Simulation summary

| crystal | symmetry | theory | result |
|---|---|---|---|
| VOF2 (vanadyl difluoride) | C2, monoclinic | r2SCAN+U | stiffness coefficient c44 65.1 GPa; stiffness coefficient c55 32.2 GPa; stiffness coefficient c66 34.0 GPa; stiffness coefficient c15 27.8 GPa; stiffness coefficient c25 1.0 GPa; stiffness coefficient c35 2.5 GPa |
| C14H38N4NiO10 | P-1, triclinic | r2SCAN+rVV10 | stiffness coefficient c44 10.9 GPa; stiffness coefficient c55 4.7 GPa; stiffness coefficient c66 4.6 GPa; stiffness coefficient c14 -0.5 GPa; stiffness coefficient c15 -2.1 GPa; stiffness coefficient c16 -0.9 GPa |
| PtRuY4 | C2/c, monoclinic | r2SCAN | stiffness coefficient c44 13.1 GPa; stiffness coefficient c55 27.8 GPa; stiffness coefficient c66 0.4 GPa; stiffness coefficient c15 2.7 GPa; stiffness coefficient c25 10.4 GPa; stiffness coefficient c35 -4.3 GPa |
| YbNaP2S6 | P-1, triclinic | r2SCAN | stiffness coefficient c44 21.0 GPa; stiffness coefficient c55 13.0 GPa; stiffness coefficient c66 12.6 GPa; stiffness coefficient c14 -4.3 GPa; stiffness coefficient c15 3.8 GPa; stiffness coefficient c16 -0.5 GPa |
| Ta4BS5 | C2/m, monoclinic | r2SCAN | stiffness coefficient c46 -10.8 GPa |
| MgSr3Ge2O8 | C2/c, monoclinic | r2SCAN | stiffness coefficient c11 145 GPa; stiffness coefficient c12 78.0 GPa; stiffness coefficient c13 37.9 GPa; stiffness coefficient c22 191 GPa; stiffness coefficient c23 54.1 GPa; stiffness coefficient c33 214 GPa |
| LaCu2In | Fm-3m | r2SCAN | stiffness coefficient c11 131 GPa; stiffness coefficient c12 52.9 GPa; stiffness coefficient c44 17.0 GPa |
| CaGa2O4 (calcium gallate) | Pbcm, orthorhombic | r2SCAN | stiffness coefficient c11 86.1 GPa; stiffness coefficient c12 19.5 GPa; stiffness coefficient c13 58.1 GPa; stiffness coefficient c22 220 GPa; stiffness coefficient c23 86.8 GPa; stiffness coefficient c33 293 GPa |
| Ba2MgP2 | Ibam | r2SCAN+rVV10 | stiffness coefficient c11 62.3 GPa; stiffness coefficient c12 39.7 GPa; stiffness coefficient c13 29.8 GPa; stiffness coefficient c22 85.0 GPa; stiffness coefficient c23 18.7 GPa; stiffness coefficient c33 83.9 GPa |
| TaAg3Se2S2 | Cmm2, orthorhombic | r2SCAN+rVV10 | stiffness coefficient c11 36.4 GPa; stiffness coefficient c12 25.7 GPa; stiffness coefficient c13 10.3 GPa; stiffness coefficient c22 41.1 GPa; stiffness coefficient c23 11.4 GPa; stiffness coefficient c33 52.5 GPa |
| PtScSi3 | P2/m, monoclinic | r2SCAN | stiffness coefficient c11 224 GPa; stiffness coefficient c12 78.7 GPa; stiffness coefficient c13 117 GPa; stiffness coefficient c22 156 GPa; stiffness coefficient c23 90.0 GPa; stiffness coefficient c33 303 GPa |
| Li2Sr4Al2Ta2ON8 | P21/c | r2SCAN | stiffness coefficient c11 196 GPa; stiffness coefficient c12 72.5 GPa; stiffness coefficient c13 39.4 GPa; stiffness coefficient c22 175 GPa; stiffness coefficient c23 60.7 GPa; stiffness coefficient c33 128 GPa |
| MgIr6Al5 | Immm | r2SCAN | stiffness coefficient c11 426 GPa; stiffness coefficient c12 145 GPa; stiffness coefficient c13 140 GPa; stiffness coefficient c22 419 GPa; stiffness coefficient c23 146 GPa; stiffness coefficient c33 427 GPa |
| SnPd3Y4 | Pmm2, orthorhombic | r2SCAN | stiffness coefficient c11 85.6 GPa; stiffness coefficient c12 80.6 GPa; stiffness coefficient c13 63.6 GPa; stiffness coefficient c22 110 GPa; stiffness coefficient c23 70.0 GPa; stiffness coefficient c33 128 GPa |
| Zn2AuY3 | P4/mmm, tetragonal | r2SCAN | stiffness coefficient c11 112 GPa; stiffness coefficient c12 56.2 GPa; stiffness coefficient c13 53.1 GPa; stiffness coefficient c33 107 GPa; stiffness coefficient c44 44.7 GPa; stiffness coefficient c66 47.8 GPa |
| MoTi4C4 | I4/m, tetragonal | r2SCAN | stiffness coefficient c11 478 GPa; stiffness coefficient c12 93.9 GPa; stiffness coefficient c13 126 GPa; stiffness coefficient c33 420 GPa; stiffness coefficient c44 128 GPa; stiffness coefficient c66 182 GPa |